PET-OMAD-S+D3(BJ) (machine-learned potential) run on AlGaCu2S4 (I-4), biaxially strained by +1.5% in the (001) plane finished: E(ε) − E(0) = 2.186 meV/atom, ⟨σ∥⟩ (tension positive) = 1.325 GPa